First-principles data

HSE06 run on monoclinic Ga₂O₃, lead at the gallium position (PbGa), charge 0, spin 1/2, on the Ga site with 6 O at a mean 2.00 Å, about Cs symmetry, nucleus: O with 2 Ga at 1.83 to 1.93 Å and 1 Pb at 2.20 Å, 2.2 Å from the atom with the most spin, mean of 2 alike (remark: this charge is never the stable one) finished: ¹⁷O A-tensor eigenvalue of smallest magnitude = -62.2 MHz, intermediate-magnitude principal value of the ¹⁷O hyperfine tensor = -62.4 MHz, oxygen-17 hyperfine interaction tensor eigenvalue farthest from zero = -135 MHz, core-polarisation term of the isotropic ¹⁷O HFCC = 19.5 MHz
HSE06 run on HfZrO₄ in Pc, interstitial hydrogen next to scandium at the hafnium position (Hᵢ–Sc_Hf), polar orthorhombic phase, Hf and Zr in alternate (001) planes, charge -1, spin 1/2, about C1 symmetry, nucleus: O with 2 Hf at 2.11 to 2.27 Å and 2 Zr at 2.14 to 2.23 Å, 2.23 Å from the atom with the most spin (remark: this charge is never the stable one) finished: ¹⁷O A-tensor eigenvalue of smallest magnitude = -5.40 MHz, intermediate-magnitude principal value of the ¹⁷O hyperfine tensor = -6.08 MHz, oxygen-17 hyperfine interaction tensor eigenvalue farthest from zero = -23.4 MHz, core-polarisation term of the isotropic ¹⁷O HFCC = 3.79 MHz
HSE06 run on zircon-type HfSiO₄, tin at the hafnium position (SnHf), charge +1, spin 1/2, about C1 symmetry, nucleus: O with 1 Si at 1.60 Å and 2 Hf at 2.11 to 2.26 Å, 2.63 Å from the atom with the most spin finished: ¹⁷O A-tensor eigenvalue of smallest magnitude = 3.36 MHz, intermediate-magnitude principal value of the ¹⁷O hyperfine tensor = 3.49 MHz, oxygen-17 hyperfine interaction tensor eigenvalue farthest from zero = -9.56 MHz, core-polarisation term of the isotropic ¹⁷O HFCC = 3.41 MHz
HSE06 run on bixbyite In₂O₃ in Ia-3, molybdenum at the indium position next to aluminum at the indium position (MoIn–AlIn), charge +2, spin 1/2, on the In site with 6 O at a mean 2.18 Å and the In site with 6 O at a mean 2.19 Å, about C1 symmetry, nucleus: O with 1 Mo at 1.94 Å and 3 In at 2.23 to 2.35 Å, 1.94 Å from the atom with the most spin finished: ¹⁷O A-tensor eigenvalue of smallest magnitude = 4.47 MHz, intermediate-magnitude principal value of the ¹⁷O hyperfine tensor = 6.50 MHz, oxygen-17 hyperfine interaction tensor eigenvalue farthest from zero = -19.3 MHz, core-polarisation term of the isotropic ¹⁷O HFCC = 4.50 MHz